Simulation summary

Compound, Space group, Method, Result
Li4Al3Ge3O12Cl sodalite, -, r2SCAN meta-GGA, density 2.90 g/cm³; energy above competing phases 11 meV/atom; cohesive energy 5.25 eV/atom
titanite-type CaGe2O5, "C2/c, #15", r2SCAN meta-GGA, "hole mass in the heaviest direction 7.47 mₑ; holes' distance to the next band at their edge 0.33 eV; electrons' least distance to the next band, among the states near their edge 2.46 eV; holes' least distance to the next band, among the states near their edge 0.13 eV; distance from the electrons' edge to the other spin's 0.00 eV; distance from the holes' edge to the other spin's 0.00 eV"
NdAuAs2, Pnma, r2SCAN+rVV10, formation energy -0.9 eV/atom
Sr3TeO6, P21/c, r2SCAN meta-GGA, net magnetic moment 0.0 μB/atom